Compound, Space group, Case, Functional, Effective mass of electrons [m_0], experiment
brookite TiO2, Pbca, +1% biaxial strain in the (001) plane, RPBE, 1.71, "unstrained TiO2 (anatase, I41/amd): electron mass 1 m_e (single crystal)"
rhombohedral lanthanum scandate (LaScO3), R-3c, -, GGA-PBE, 1.16, -
Mg2CdZnO4, R3m, -, GGA-PBE, 0.24, -
rhombohedral Sc2GaAlSe6, R3, -, GGA-PBEsol, 0.52, -